First-principles data

Formula & Space group & Case & Functional & Remark & Ionization potential (IP) [eV] \\
\hline
magnesium metatitanate & - & isolated sheet & PBEsol & - & 5.19 \\
Sb4Se3S3 & Pmn21 & isolated sheet, 1 monolayer & PBE+D3(BJ) & doubtful & 5.30 \\
Sn2GeSeTe2(11-20) surface & P3m1 & 8.7 Å thick layer & HSE06 & - & 5.02 \\
BiSb3SeSTe4 & - & isolated sheet & TPSS & - & 5.09 \\
NaNO2 & Imm2 & (010) surface, 8.2 Å film & HSE06@PBE & - & 7.49 \\
antifluorite magnesium silicide(110) surface & - & 8.9 Å thick layer & PBE+D3(BJ) & - & 3.78 \\
InNbO4 & P2/c & (001) surface, 7.8 Å film & PW91 & - & 6.62 \\
HZO(010) surface & Pmmn & 3.6 Å thick layer & HSE06@PBE & - & 7.27 \\